Computed values

[hybrid DFT (HSE06)] beta-Si3N4, complex formed by silicon-site phosphorus and silicon-site titanium, charge -2, spin 1/2, about C1 symmetry, nucleus: Si with 4 N at 1.67 to 1.75 Å, 3.1 Å from the atom with the most spin (remark: the isotropic part lacks core polarization): isotropic ²⁹Si hyperfine coupling a = -17.7 MHz, axial ²⁹Si hyperfine coupling b (A∥ = a + 2b) = -1.17 MHz
[HSE06//r2SCAN+rVV10] initially unmodified, bare monoclinic WO3(001) in which 1.8 O per square nanometre have each given way to 2 Cl, reaction O(surface) + Cl2(g) → 2 Cl(surface) + 1/2 O2(g), 1.08 nm² supercell (remark: not checked against measurements): mean reaction energy (from zero up to this coverage) = 0.54 eV
[rev-vdW-DF2] bare ruthenium (0001) substrate, band of the Ti-Cl stretch of Cl bonded to Ti (one mode per cell) at the reacting site before the step TiCl3* → TiCl2* + Cl* (earlier: TiCl4 dissociates at its bond to Cl), 1.0 nm² surface cell: mean length of the stretching bonds = 2.213 Å
[hybrid DFT (HSE06)] C (Fd-3m), gold at a substitutional site, charge 0, spin 3/2, about Td symmetry, nucleus: C with 3 C at 1.49 Å and 1 Au at 1.91 Å, 1.91 Å from the atom with the most spin, mean of 4 alike: isotropic ¹³C hyperfine coupling a = 16.3 MHz, axial ¹³C hyperfine coupling b (A∥ = a + 2b) = 15.0 MHz, net spin on the atom (in its Voronoi cell) = 0.378 electrons, net s spin on the atom (in its PAW sphere) = 0.015 electrons, net p spin on the atom (in its PAW sphere) = 0.247 electrons
[r2SCAN + harmonic transition-state theory] additional O atom in a-W39Si23N38, over-barrier hopping only, averaged over simulation cells (remark: not checked against measurements; a most stable site has a host atom moved to another place, and a lower one may have been missed; a site's energy may be too low, if the glass itself settled; a cell of the glass isn't fully settled; the settled glass's own saddles weren't calculated, which makes the barrier unsure; a lower path may have been missed; for H in metallic glasses such barriers are mostly above the measured ones; a learned potential made the glass; may be off by several orders of magnitude): log10 of the diffusivity in m²/s (25 °C) = -63.4, log10 of the diffusivity in m²/s (100 °C) = -52.0, log10 of the diffusivity in m²/s (400 °C) = -31.7
[DFT (PBEsol)] amorphous SiO2 surface carrying 4.1 × 10¹⁴ OH/cm², band of the symmetric N-C stretch of CH3 bonded to N (one mode per cell) at the reacting site before the step O-H* + O-SiMe2(NMe2)* → (O)2SiMe2* + HNMe2 (earlier: SiMe2(NMe2)2 binds at O-H and loses NMe2 as HNMe2), 1.5 nm² surface cell (remark: not checked against measurements; one small patch, and a learned potential made the glass; rough, from few k-points): infrared intensity (per cell, summed over both in-plane directions) = 86 km/mol
[r2SCAN+rVV10] clean copper (111) surface, reaction SiH3(NiPr2) → SiH3* + NiPr2* (dissociative adsorption), 0.88 nm² supercell (remark: not checked against measurements): adsorption energy before reaction (negative if bound) = -1.21 eV, reaction energy (from the separated reactants to the product) = -0.69 eV, reaction energy (from the separated reactants to the product, at the best site found) = -0.80 eV
[DFT (r2SCAN)] NbC (Fm-3m), interstitial iridium (remark: not checked against measurements; it pushes an atom of C off its site): solution energy (against bulk Ir) = 7.91 eV
[rev-vdW-DF2] adsorbate-free Al(111) surface, ordered monolayer of the carboxylic acid C5H10O2 (R-COOH → RCOO* + ½ H2, R = butyl), Γ = 3.63 molecules nm⁻², 1/cell (remark: this kind of calculation missed its lab check; such changes were mostly too negative; a thicker slab binds a little more weakly): change in work function on coating = -1.25 eV
[DFT (r2SCAN)] w-AlN, complex formed by aluminum-site scandium and a missing aluminum atom, total spin moment of 2 μB in the -1 charge state and 1 μB in the -2 charge state (remark: such barriers missed their lab check, and real ones can be far lower): Marcus capture barrier (hole capture at charge -2) = 0.83 eV
[hybrid DFT (HSE06)] diamond cubic Si, complex formed by gold at a substitutional site and interstitial sodium, charge -1, spin 1/2, about C1 symmetry, nucleus: Si with 4 Si at 2.33 to 2.36 Å, 5.94 Å from the atom with the most spin: net spin on the atom (in its Voronoi cell) = 0.028 electrons, net s spin on the atom (in its PAW sphere) = 0.003 electrons, net p spin on the atom (in its PAW sphere) = 0.010 electrons, net d spin on the atom (in its PAW sphere) = 0.001 electrons
[ωB97M-V/C-PCM//B3LYP-D4] cleavage of the Sc–N bond by aqueous HF2⁻ in the Sc(OH)2(H2O)-NHSc(OH)2(H2O) cluster model of ScN, 3 extra explicit H2O, [etchant] = 1 M, incoming ligand coordinates to the metal first (remark: this method missed its lab check; includes the metal's uptake of water; the metal may hold too few waters; forms with a further bridge, which can be much lower, were left out): Gibbs energy of the product complex relative to the separated reactants (25 °C) = -230.2 kJ/mol
[DFT (r2SCAN)] amorphous In-Zn-O with In:Zn = 2:1, In atom (bonded to 6 O; 2.96 Å from the defect) at interstitial H (charge +1; as a hydroxyl; nearest metals Zn at 2.4 Å, In at 2.6 Å, In at 2.8 Å, In at 2.9 Å and In at 3.0 Å) (remark: not checked against measurements; a learned potential made the glass; the structure isn't a minimum in HSE06; without the cell's charged background, about 0.2 eV higher per unit of positive charge; with the core hole its sign may differ): initial-state In 1s binding-energy shift (relative to its element's mean in the defect-free film) = 0.39 eV, initial-state In 1s binding-energy shift (relative to the same atom without the defect) = 0.04 eV
[DFT (r2SCAN)] B diffusion along the Σ11 (113)[1-10] symmetric tilt grain boundary in bcc W (remark: this method missed its lab check): segregation energy from its most stable site in bulk W (negative if bound) = -4.47 eV
[r2SCAN on HSE06 geometries] hexagonal La2O3 (P-3m1), Y on La's site, charge +1, spin 1/2, about C1 symmetry, nucleus: O with 1 Y at 2.26 Å and 3 La at 2.38 to 2.52 Å, 2.96 Å from the atom with the most spin: quadrupole coupling eQVzz/h of ¹⁷O = -1.95 MHz, net spin on the atom (in its Voronoi cell) = 0.083 electrons
[rev-vdW-DF2] Ge(100)-2×1 saturated with one SH and one H per dimer (SH groups aligned on one side of the row), band of the S-H stretch of weakly hydrogen-bonded SH bonded to Ge (mixed with the S-H stretch of SH bonded to Ge; one mode per cell) at the reacting site before the step S-H* + Hf(NMe2)4 → S-Hf(NMe2)3* + HNMe2, 1.3 nm² surface cell: mean length of the stretching bonds = 1.361 Å
[PBEsol on rescaled r2SCAN geometries (VASP)] AlP (F-43m), O substituting for P at an intrinsic stacking fault (ISF) on (111), charge q = +1, vs. the same site in the bulk on the polar fault's lower-energy side (remark: not checked against measurements; uncertain by about 0.005 eV from the potential step across the fault): site energy (0.4 Å from the fault's middle towards the anion face, in hexagonal stacking) = 0.011 eV, site energy (2.8 Å from the fault's middle towards the cation face, in hexagonal stacking) = -0.032 eV
[r2SCAN+rVV10] HfO2 (tetragonal, P42/nmc) with [La] = 12.5% of cation sites, compensating [V_O] = 3.12% of O sites and the dopants filling consecutive cation planes normal to the FE-phase b axis one by one, Hf28La4O62 cell at its equilibrium lattice parameters (remark: the tetragonal cell is distorted, and is tetragonal only on average): mean Born effective charge of La = 4.22 e, mean Born effective charge of Hf = 5.21 e, mean Born effective charge of O = -2.63 e
[ωB97M-V//ωB97X-D3(BJ)] formation of Ti(CH3)Cl2 and SiCl4 from Ti(CH3)Cl3 and SiCl3 via gas-phase abstraction (remark: this method missed its lab check on transition metals' reaction enthalpies): reaction enthalpy at 298 K = -75.8 kJ/mol, Gibbs energy of reaction at 100 °C and 1 bar = -75.6 kJ/mol, Gibbs energy of reaction at 200 °C and 1 bar = -75.0 kJ/mol, Gibbs energy of reaction at 300 °C and 1 bar = -74.2 kJ/mol, Gibbs energy of reaction at 400 °C and 1 bar = -73.4 kJ/mol
[B3LYP-D4/C-PCM] the aqueous cleavage of the Zr-O bond of ZrF3-OZr(OH)3 (a cluster model of ZrO2) by HF with H3O⁺, 3 further explicit waters, etchant at 1 mol/L, its parts already together, a path on which the metal first binds the new group (remark: this method missed its lab check; the metal has fewer neighbors than in many solids, so may react far more easily than its film; the metal may hold too few waters; ωB97M-V's barriers on metals are below measured ones; forms with a further bridge, which can be much lower, were left out): Gibbs energy rise at 25 °C (between the two points that set ωB97M-V's barrier) = 48.9 kJ/mol
[r2SCAN+rVV10] bare wurtzite ZnO(10-10) surface, Cl atom (in BCl2; bonded to B) of reacted BCl3 (split into BCl2 (on O and Zn) and Cl (on Zn)), adsorbed at an areal density of 0.75/nm² (remark: other products may be lower): bond length Cl-B = 1.75 Å, height above the adsorbate-free surface's top heavy atom = 2.5 Å
[PBEsol on HSE06 geometries] baddeleyite (ZrO2), complex formed by oxygen-site chlorine and zirconium-site gallium, charge -1, spin 1/2, on the O site with 3 Zr at a mean 2.09 Å, about C1 symmetry, nucleus: Zr with 6 O at 2.12 to 2.29 Å and 1 Cl at 2.51 Å, with the most spin (remark: hardly checked against measurements for such a metal; this charge is never the stable one; much of the isotropic part may be the PAW potential's error; the isotropic part is numerically unsure by about 3 MHz; the orbital term is left out, and may be large; the isotropic part lacks core polarization): isotropic ⁹¹Zr hyperfine coupling a = 32.0 MHz
[binary-encounter-Bethe (BEB) theory on G0W0 levels//ωB97X-D3(BJ)] gaseous AsS2, name: arsenic disulfide (remark: not checked against measurements): electron-impact ionization rate coefficient (Maxwellian electrons, kT = 2 eV) = 5.4e-16 m³/s, electron-impact ionization rate coefficient (Maxwellian electrons, kT = 3 eV) = 4e-15 m³/s, electron-impact ionization rate coefficient (Maxwellian electrons, kT = 5 eV) = 2.3e-14 m³/s, electron-impact ionization rate coefficient (Maxwellian electrons, kT = 10 eV) = 1e-13 m³/s
[harmonic transition-state theory on RPBE//rev-vdW-DF2] the reaction SiH2Cl2* → SiHCl2* + H* on Si-terminated PtSi(011) (axes b < a < c) precovered with 5.1 F per nm², 1.58 nm² cell (remark: any barrier to entering the layer is left out): log10 of the reaction probability per collision from the gas (300 °C, if the layer doesn't block it) = -14.6